First-principles data

* ZnGa8Al2 in P4/mmm, neutral Ga vacancy (site 2 of 3), 33-atom cell, from the pure elements: DFT-r2SCAN (remark: doubtful) formation enthalpy 0.1 eV
* CaTcF$_6$ in Fm$\bar{3}$m, neutral Tc vacancy, 32-atom cell, μ$_i$ = μ$_i$(pure element): DFT-r2SCAN formation enthalpy 12.7 eV